First-principles data

AsGaIn2P2 (Cm, no. 8) | PBEsol+D3(BJ) | density of states within about 0.2 eV of the Fermi level: 0.247 states/eV per atom
Mo2Ru3 (I4/mmm, no. 139), lattice fixed to that of V2Ru3 | r2SCAN-L | density of states within about 0.2 eV of the Fermi level: 1.179 states/eV per atom